| crystal | symmetry | theory | formation energy per atom [eV/atom] |
|---|---|---|---|
| B4 Be2 Zr3 | C2/m, No. 12 | r2SCAN meta-GGA | -0.79 |
| Ga1 La2 Pt3 Si4 | Ibam, No. 72 | r2SCAN meta-GGA | -1.06 |